Simulation summary

crystal  symmetry  method  result
C2CuNb4S  P-6m2  r²SCAN  resistivity–mean free path product along the worst axis 27.4 ×10⁻¹⁶ Ω m²
Al8Cu4Eu  I4/mmm  r²SCAN  resistivity–mean free path product along the worst axis 25.2 ×10⁻¹⁶ Ω m²
NiZn11Zr  C2/m  r²SCAN  resistivity–mean free path product along the worst axis 18.9 ×10⁻¹⁶ Ω m²
B6Ni12Y  Cmc21  r²SCAN  resistivity–mean free path product along the worst axis 44.1 ×10⁻¹⁶ Ω m²
Ba4OPd2  I4/mmm  r²SCAN  resistivity–mean free path product along the worst axis 41.2 ×10⁻¹⁶ Ω m²
LaY2Ag2  Cmcm  r²SCAN  resistivity–mean free path product along the worst axis 36.5 ×10⁻¹⁶ Ω m²
GaRuZn2  P21/m  r²SCAN  resistivity–mean free path product along the worst axis 34.8 ×10⁻¹⁶ Ω m²
Fe9NbSc2  R-3m  r²SCAN  resistivity–mean free path product along the worst axis 21.9 ×10⁻¹⁶ Ω m²; transport spin polarisation 18 %
LaRu6Sc5  Immm  r²SCAN  resistivity–mean free path product along the worst axis 21.5 ×10⁻¹⁶ Ω m²
Au2Ca5Cd  I4/mcm  r²SCAN  resistivity–mean free path product along the worst axis 24.3 ×10⁻¹⁶ Ω m²
Cu2Pd9W  P4/mmm  r²SCAN  resistivity–mean free path product along the worst axis 13.1 ×10⁻¹⁶ Ω m²
EuGeMn2N  Cmcm  r²SCAN  resistivity–mean free path product along the worst axis 155 ×10⁻¹⁶ Ω m²; transport spin polarisation -13 %
ScMn4P2  P42/mnm  r²SCAN  resistivity–mean free path product along the worst axis 37.5 ×10⁻¹⁶ Ω m²
LaSr2Zn6  P6/mmm  r²SCAN  resistivity–mean free path product along the worst axis 16.6 ×10⁻¹⁶ Ω m²
Al4Cu9Sr  I4/mcm  r²SCAN  resistivity–mean free path product along the worst axis 16.2 ×10⁻¹⁶ Ω m²
Nb2SSe3  P3m1  r2SCAN+rVV10  resistivity–mean free path product along the worst axis 81.0 ×10⁻¹⁶ Ω m²; transport spin polarisation 30 %
Ca2InBiN  P4/mmm  r²SCAN  resistivity–mean free path product along the worst axis 45.6 ×10⁻¹⁶ Ω m²
La3GeSb  Cmcm  r2SCAN+rVV10  resistivity–mean free path product along the worst axis 40.2 ×10⁻¹⁶ Ω m²; transport spin polarisation 17 %
KMnTe2  I-4m2  r2SCAN+rVV10  resistivity–mean free path product along the worst axis 70.6 ×10⁻¹⁶ Ω m²; transport spin polarisation 100 %
Nb2Ni2Zn  P4/mbm  r²SCAN  resistivity–mean free path product along the worst axis 13.4 ×10⁻¹⁶ Ω m²
PdRu5Sc6  Immm  r²SCAN  resistivity–mean free path product along the worst axis 12.2 ×10⁻¹⁶ Ω m²
CuHf4NiP2  Pm  r²SCAN  resistivity–mean free path product along the worst axis 41.1 ×10⁻¹⁶ Ω m²
Al2IrPtSr  P4/nmm  r²SCAN  resistivity–mean free path product along the worst axis 33.9 ×10⁻¹⁶ Ω m²
TiV8  I4/mmm  r²SCAN  resistivity–mean free path product along the worst axis 11.6 ×10⁻¹⁶ Ω m²